Simulation summary

Formula & Space group & Functional & Remark & Result \\
\hline
Mn2O(PO4) & Pnma & r²SCAN+U & - & elastic constant (C44) 65.9 GPa; elastic constant (C55) 39.5 GPa; elastic constant (C66) 34.5 GPa \\
hexagonal CePdAs & #194 & DFT (r2SCAN) & - & log moment slope with log volume 0.17; hydrostatic bulk modulus 92.1 GPa \\
monoclinic Mn₂PdTe₄ & #12 & DFT (r2SCAN) & - & mean Bader basin volume (Mn) 12.9 Å³; mean Bader basin volume (Pd) 18.5 Å³; mean Bader basin volume (Te) 32.0 Å³ \\
TiRuGe & P-62m & DFT (r2SCAN) & metallic, and in good metals electrons carry most of the heat & bulk over shear modulus 2.42; longitudinal sound speed 6.16 km/s; transverse sound speed 3.18 km/s; mean sound speed 3.56 km/s; Debye temperature 430 K; minimum lattice thermal conductivity 1.1 W/(m K) \\
tetragonal K₃AuBr₂ & #139 & r²SCAN+rVV10 & - & electron density of states mass 2.4 m_e; effective density of conduction states at 300 K 9.4e+19 per cm³; distance to the next conduction band 1.11 eV; hole mass 4.7 m_e; hole density of states mass 10 m_e; effective density of valence states at 300 K 8.4e+20 per cm³ \\
Y2Ru3 & Cmce & DFT (r2SCAN) & - & nearest neighbours (Ru–Ru) 2.43 Å; nearest neighbours (Y–Ru) 2.97 Å \\
tetragonal Hf₃MnRu₂ & #123 & DFT (r2SCAN) & metallic, and in good metals electrons carry most of the heat & bulk over shear modulus 1.68; longitudinal sound speed 4.68 km/s; transverse sound speed 2.70 km/s; mean sound speed 3.00 km/s; Debye temperature 348 K; minimum lattice thermal conductivity 0.85 W/(m K) \\
hexagonal DyPdPb & #189 & DFT (r2SCAN) & - & interband ε2 (0.5 eV) 19; interband ε2 (0.75 eV) 24; interband ε2 (1 eV) 45; interband ε2 (1.25 eV) 30; interband ε2 (1.5 eV) 24; interband ε2 (2 eV) 21 \\
CaNi2(P2O7)2 & P1 & r²SCAN+U & - & mean Bader charge (Ca) 1.68 e; mean Bader charge (Ni) 1.49 e; mean Bader charge (P) 3.88 e; mean Bader charge (O) -1.44 e \\
KMgAlSb2 & C2/m & r²SCAN+rVV10 & - & mean Bader basin volume (K) 24.1 Å³; mean Bader basin volume (Mg) 7.2 Å³; mean Bader basin volume (Al) 12.0 Å³; mean Bader basin volume (Sb) 55.9 Å³ \\
trigonal Zr₂Ni₃CuGa₂ & #156 & DFT (r2SCAN) & - & volume 14.6 Å³ per atom \\
cubic Nb₆PtGa & #200 & DFT (r2SCAN) & - & calculated band gap 0.00 eV \\